First-principles data

[LAK on r2SCAN geometries] amorphous Ga-Zn oxide (Ga:Zn = 5:1), Ga atom (bonded to 6 O; 3.92 Å from the defect) at interstitial H (charge +1; as a hydroxyl; nearest metals Ga at 2.3 Å, Ga at 2.8 Å, Ga at 2.9 Å, Zn at 2.9 Å and Ga at 3.1 Å) (remark: such values missed their lab check; a learned potential made the glass): ⁷¹Ga QCC (C_Q) = 5.0 MHz
[rev-vdW-DF2 on r2SCAN+rVV10 geometries] amorphous SiBCN with 8 at.% H (Si28B24N54C8H10 model), reaction Si-C + CH3OH → Si-OCH3 + H-C of one molecule with one Si-C bond, at a typical Si–C linkage of 1.81 Å, target Si bonded to 2 N and 2 C, leaving C to 2 B and 2 Si, with Si–C–X angles of 81°, 104° and 132° (remark: not checked against measurements; the glass is a bond-switching model; this glass's gap and easiest reactions may be those of defects): initial-state energy (molecule next to the bond) referenced to the free gas and the bare glass = -0.77 eV